First-principles data

Sr2MgPd4Sb3 in No. 115, neutral palladium vacancy (site 1 of 3), 30-atom cell, from the pure elements; r²SCAN+SOC (remark: doubtful: it includes the strain energy of another functional's geometry); energy of formation 1.1 eV
RhCu7 in Fm-3m, neutral Cu vacancy (next to 10 Cu and 2 Rh), 32-atom cell, Rh-rich; SOGGA; energy of formation 1.7 eV
Y8CTe3S3 in R-3m, neutral Y vacancy (3-fold site), 30-atom cell, from the pure elements; r²SCAN+SOC (remark: doubtful: it includes the strain energy of another functional's geometry); energy of formation 1.7 eV
In2Ga2S3Se3 in Cm, neutral In vacancy (5-fold site), 30-atom cell, from the pure elements; rVV10; energy of formation 2.2 eV